Computed values

NbLi2OCl4 [C2/m, No. 12]; r2SCAN, of the electrons alone; birefringence: 0.360; n: 2.003
Ca4Li2Si2O9 [I-42m, No. 121]; DD-r2SCANH; calculated Eg: 7.20 eV